With r²SCAN, we obtain for a (001) slab of αII-VO(PO<sub>4</sub>) a surface energy γ of 0.13 J/m2.

With r²SCAN, we obtain for a (011) slab of Co<sub>2</sub>SiP (P2<sub>1</sub>/m, No. 11) (slab: large) a r2SCAN-calculated adsorption energy E<sub>ads</sub> for H<sub>2</sub>O of -0.69 eV, a r2SCAN-calculated adsorption energy E<sub>ads</sub> for NH<sub>3</sub> of -1.27 eV and a r2SCAN adsorption energy difference (H<sub>2</sub>O minus NH<sub>3</sub>) of 0.58 eV.

With r2SCAN+rVV10, we obtain for Ga<sub>2</sub>Al<sub>4</sub>Sb<sub>3</sub>As<sub>3</sub> (P-4m2, No. 115) a formation energy per atom of -0.38 eV per atom.

With HSE06, we obtain for Sc2Al2Si2C5 (R-3m) a calculated VBM–CBM gap of 0.76 eV.

Calculations on NiZrTe (P4/nmm) with r²SCAN yield an average volume per atom of 21.9 Å³ per atom.

Calculations on MgCdZn<sub>2</sub>Te<sub>4</sub> (I-42m, No. 121) with r2SCAN+rVV10 yield a Wulff shape elongation of 1, a flatness of the Wulff polyhedron of 1.02, a largest {hkl} Wulff area fraction of 63 %, a weighted surface energy of the Wulff shape of 0.42 J/m2, an E<sub>f</sub> of a 5 nm nanoparticle of -0.530 eV per atom and a particle sphericity from the Wulff construction of 0.91.

Calculations on Al6AsP5 (C2) with r2SCAN+rVV10 yield a formation energy per atom of -0.71 eV per atom.

With derived from HSE06, and from the study of self-trapping (r2SCAN+rVV10, with the carrier's self-interaction removed), with any spin-orbit correction, we obtain for Rb<sub>31</sub>Ga(BF<sub>4</sub>)<sub>2</sub>Br<sub>24</sub>Cl<sub>6</sub> (R3m, No. 160) a calculated E<sub>g</sub> (incl. any SOC shift) − STH level depth of 1.76 eV.

Calculations on In2Si2O7 (C2/m) with r²SCAN yield a mass density of 5.01 g/cm^3, an energy above the convex hull of competing phases of -22 meV atom⁻¹ and an energy of cohesion of 5.60 eV per atom. In experiments on it, the density is 5112 kg/m³, or 5.112 g/cm³.

Calculations on Hf<sub>7</sub>Ta<sub>14</sub>CuC<sub>14</sub> (R-3, No. 148) (no spin) with r²SCAN yield an average volume per atom of 13.3 Å³ per atom.

Calculations on Li<sub>3</sub>Ga<sub>3</sub>N<sub>4</sub> (R3m, No. 160) with r²SCAN yield a formation energy per atom of -0.60 eV per atom.

With r2SCAN+rVV10, we obtain for LuPd (Cmcm, No. 63) a magnetization M of 0.00 Bohr magnetons per atom.

With r2SCAN+rVV10, we obtain for Cs2ZnTe2 (C2/m) a G of 6 GPa and an elastic modulus (E) of 16 GPa.

Calculations on Na<sub>2</sub>BiSbO<sub>6</sub> (P2<sub>1</sub>/c, No. 14) with r²SCAN yield an average volume per atom of 12.1 Å³ per atom.

With r2SCAN+D4, we obtain for HfTe (P4/nmm, No. 129) a mass density of 10.08 g/cm^3, an energy above the convex hull of competing phases of 19 meV atom⁻¹ and a DOS at E<sub>F</sub> of 0.54 per eV per atom.

With r²SCAN, we obtain for CuAlGeSiP<sub>4</sub> (Pc, No. 7) a compression modulus of 97 GPa.

With r²SCAN, we obtain for Sr<sub>4</sub>AlTi<sub>3</sub>O<sub>12</sub> (Im-3m, No. 229) (remark: the magnetic order is undecided) a highest magnetic moment on any atom of 0.10 Bohr magnetons, a magnetization of 0.05 T, an absolute value of the spin polarization at E<sub>F</sub> of 58 % and a ferromagnetic stabilization energy relative to the lowest competing magnetic order of 1 meV per magnetic atom.

With r²SCAN, we obtain for 3R-AgScO<sub>2</sub> a mass density of 5.57 g/cm^3, an energy above the convex hull of competing phases of -31 meV atom⁻¹ and an energy of cohesion of 5.63 eV per atom.

With r2SCAN+rVV10, we obtain for the (11-20) surface of corundum-type V2O3 (R-3c) an E<sub>vac</sub> − E<sub>F</sub> of 4.33 eV. Experiment gives V2O3 (R-3c) a work function of 4.9 eV (photoemission spectroscopy).

With GGA-PBEsol, we obtain for a (110) slab of Ca<sub>3</sub>GaO (Pm-3m, No. 221) an E<sub>vac</sub> − E<sub>F</sub> of 2.44 eV.

With r²SCAN, we obtain for Mg<sub>2</sub>Ni<sub>2</sub>Al (I4/mmm, No. 139) an average volume per atom of 14.6 Å³ per atom.

With r²SCAN, we obtain for Nb5Ga2C4 (P63/mmc) a mass density of 7.38 g/cm^3, an energy above the convex hull of competing phases of 10 meV atom⁻¹, an energy of cohesion of 6.79 eV per atom and a DOS at E<sub>F</sub> of 0.46 per eV per atom.

Calculations on SiO<sub>2</sub> (P-1, No. 2) with r²SCAN yield a calculated VBM–CBM gap of 6.35 eV. Measurements on SiO2 (phase not stated) find a band gap of 9.0 eV (300 K).

Calculations on NaTaS2 (P-6m2) with r²SCAN yield a compression modulus of 87 GPa.